Computed values

Cs2NbSCl5 (space group I4mm, no. 107) by r2SCAN+rVV10 → electron DOS mass mde 3.1 m_e, effective density of states for electrons at T = 300 K 1.4e+20 cm^-3, CB1–CB2 separation 0.59 eV, effective hole mass 2.6 m_e, effective hole mass for density of states calculations 5.6 m_e, effective valence band density of states (300 K) 3.4e+20 cm^-3
CsGdZnTe2Se (space group Cmcm) by r2SCAN+rVV10 → electron DOS mass mde 0.77 m_e, effective density of states for electrons at T = 300 K 1.7e+19 cm^-3, CB1–CB2 separation within the CBM spin channel 0.04 eV, effective hole mass 0.55 m_e, effective hole mass for density of states calculations 1.5 m_e, effective valence band density of states (300 K) 4.8e+19 cm^-3
La2MgGeO6 (space group R-3) by r²SCAN → electron DOS mass mde 3.1 m_e, effective density of states for electrons at T = 300 K 1.4e+20 cm^-3, CB1–CB2 separation 0.00 eV, effective hole mass 1.9 m_e, effective hole mass for density of states calculations 10 m_e, effective valence band density of states (300 K) 8.5e+20 cm^-3
U3O8 (space group Cmmm) by r2SCAN+U → electron DOS mass mde 27 m_e, effective density of states for electrons at T = 300 K 3.4e+21 cm^-3, CB1–CB2 separation within the CBM spin channel 0.00 eV, effective hole mass 42 m_e, effective hole mass for density of states calculations 16 m_e, effective valence band density of states (300 K) 1.6e+21 cm^-3
YFe2O4 (space group P-1, no. 2) by r2SCAN+U → electron DOS mass mde 22 m_e, effective density of states for electrons at T = 300 K 2.6e+21 cm^-3, CB1–CB2 separation within the CBM spin channel 0.12 eV, effective hole mass 28 m_e, effective hole mass for density of states calculations 19 m_e, effective valence band density of states (300 K) 2.1e+21 cm^-3
Ba4PbSe5 (space group I4, no. 79) by r2SCAN+rVV10 → electron DOS mass mde 1.1 m_e, effective density of states for electrons at T = 300 K 3e+19 cm^-3, CB1–CB2 separation 0.34 eV, effective hole mass 1.8 m_e, effective hole mass for density of states calculations 8.4 m_e, effective valence band density of states (300 K) 6.1e+20 cm^-3
C12H14N4NiO6 (space group P-1, no. 2) by r2SCAN+rVV10 → electron DOS mass mde 1.5 m_e, effective density of states for electrons at T = 300 K 4.8e+19 cm^-3, CB1–CB2 separation within the CBM spin channel 0.12 eV, E_CBM(opposite spin) − E_CBM 0.02 eV, effective hole mass 16 m_e, effective hole mass for density of states calculations 8.7 m_e
Al2BiAs (space group I-42d, no. 122) by r2SCAN+rVV10 → electron DOS mass mde 0.22 m_e, effective density of states for electrons at T = 300 K 2.6e+18 cm^-3, CB1–CB2 separation 0.00 eV, effective hole mass 0.44 m_e, effective hole mass for density of states calculations 0.59 m_e, effective valence band density of states (300 K) 1.1e+19 cm^-3
La2Mo3O12 (space group C2/c, no. 15) by r²SCAN → electron DOS mass mde 7.9 m_e, effective density of states for electrons at T = 300 K 5.6e+20 cm^-3, CB1–CB2 separation 0.00 eV, effective hole mass 8.7 m_e, effective hole mass for density of states calculations 11 m_e, effective valence band density of states (300 K) 9e+20 cm^-3
MgRuCl6 (space group P-31m) by r2SCAN+rVV10 → electron DOS mass mde 8.9 m_e, effective density of states for electrons at T = 300 K 6.7e+20 cm^-3, CB1–CB2 separation within the CBM spin channel 0.00 eV, effective hole mass 6.5 m_e, effective hole mass for density of states calculations 9.3 m_e, effective valence band density of states (300 K) 7.1e+20 cm^-3
K3Ho2TmSe6 (space group C2/m) by r2SCAN+rVV10 → electron DOS mass mde 1.3 m_e, effective density of states for electrons at T = 300 K 3.9e+19 cm^-3, CB1–CB2 separation 0.40 eV, effective hole mass 0.68 m_e, effective hole mass for density of states calculations 1.3 m_e, effective valence band density of states (300 K) 3.9e+19 cm^-3
GeSbTe3 (space group R-3) by r2SCAN+rVV10 → electron DOS mass mde 0.12 m_e, effective density of states for electrons at T = 300 K 1.1e+18 cm^-3, CB1–CB2 separation 0.81 eV, effective hole mass 0.45 m_e, effective hole mass for density of states calculations 1.8 m_e, effective valence band density of states (300 K) 6.3e+19 cm^-3
ZrHSeI (space group R3m, no. 160) by r2SCAN+rVV10 → electron DOS mass mde 4.1 m_e, effective density of states for electrons at T = 300 K 2.1e+20 cm^-3, CB1–CB2 separation 0.47 eV, effective hole mass 0.95 m_e, effective hole mass for density of states calculations 3.1 m_e, effective valence band density of states (300 K) 1.4e+20 cm^-3
C9H12N6OS (space group P-1) by r2SCAN+rVV10 → electron DOS mass mde 3.0 m_e, effective density of states for electrons at T = 300 K 1.3e+20 cm^-3, CB1–CB2 separation 0.20 eV, effective hole mass 5.6 m_e, effective hole mass for density of states calculations 6.1 m_e, effective valence band density of states (300 K) 3.8e+20 cm^-3
MgCoF4 (space group I-42m, no. 121) by r2SCAN+U → electron DOS mass mde 36 m_e, effective density of states for electrons at T = 300 K 5.3e+21 cm^-3, CB1–CB2 separation within the CBM spin channel 0.44 eV, effective hole mass 25 m_e, effective hole mass for density of states calculations 20 m_e, effective valence band density of states (300 K) 2.2e+21 cm^-3
Sc4Zr3O12 (space group P-1) by r²SCAN → electron DOS mass mde 5.9 m_e, effective density of states for electrons at T = 300 K 3.6e+20 cm^-3, CB1–CB2 separation 0.00 eV, effective hole mass 4.7 m_e, effective hole mass for density of states calculations 9.6 m_e, effective valence band density of states (300 K) 7.4e+20 cm^-3
KNaAgP (space group P21/m, no. 11) by r2SCAN+rVV10 → electron DOS mass mde 0.42 m_e, effective density of states for electrons at T = 300 K 6.9e+18 cm^-3, CB1–CB2 separation 0.50 eV, effective hole mass 0.66 m_e, effective hole mass for density of states calculations 1.0 m_e, effective valence band density of states (300 K) 2.5e+19 cm^-3
CaMg2Ti2O7 (space group Cmc21, no. 36) by r²SCAN → electron DOS mass mde 2.2 m_e, effective density of states for electrons at T = 300 K 8e+19 cm^-3, CB1–CB2 separation 0.01 eV, effective hole mass 3.0 m_e, effective hole mass for density of states calculations 4.4 m_e, effective valence band density of states (300 K) 2.3e+20 cm^-3
MgAl2O4 (space group R3m, no. 160) by r²SCAN → electron DOS mass mde 0.44 m_e, effective density of states for electrons at T = 300 K 7.4e+18 cm^-3, CB1–CB2 separation 0.56 eV, effective hole mass 7.0 m_e, effective hole mass for density of states calculations 11 m_e, effective valence band density of states (300 K) 9.4e+20 cm^-3
CsAlTiO4 (space group Imm2) by r²SCAN → electron DOS mass mde 22 m_e, effective density of states for electrons at T = 300 K 2.6e+21 cm^-3, CB1–CB2 separation 0.00 eV, effective hole mass 10 m_e, effective hole mass for density of states calculations 13 m_e, effective valence band density of states (300 K) 1.2e+21 cm^-3
TlGdZnSe3 (space group Cmcm, no. 63) by r2SCAN+rVV10 → electron DOS mass mde 2.3 m_e, effective density of states for electrons at T = 300 K 8.9e+19 cm^-3, CB1–CB2 separation within the CBM spin channel 0.00 eV, effective hole mass 0.78 m_e, effective hole mass for density of states calculations 1.3 m_e, effective valence band density of states (300 K) 3.5e+19 cm^-3
CuMg30FeO32 (space group P4/mmm) by r2SCAN+U → electron DOS mass mde 12 m_e, effective density of states for electrons at T = 300 K 1.1e+21 cm^-3, CB1–CB2 separation within the CBM spin channel 3.24 eV, E_CBM(opposite spin) − E_CBM 3.18 eV, effective hole mass for density of states calculations 13 m_e, effective valence band density of states (300 K) 1.2e+21 cm^-3
Rb2PdBr3F (space group Amm2, no. 38) by r2SCAN+rVV10 → electron DOS mass mde 1.3 m_e, effective density of states for electrons at T = 300 K 3.9e+19 cm^-3, CB1–CB2 separation 3.74 eV, effective hole mass 4.0 m_e, effective hole mass for density of states calculations 5.7 m_e, effective valence band density of states (300 K) 3.4e+20 cm^-3
AgCu2F8 (space group I222, no. 23) by r²SCAN → electron DOS mass mde 2.4 m_e, effective density of states for electrons at T = 300 K 9.3e+19 cm^-3, CB1–CB2 separation within the CBM spin channel 1.01 eV, E_CBM(opposite spin) − E_CBM 0.84 eV, effective hole mass 12 m_e, effective hole mass for density of states calculations 9.3 m_e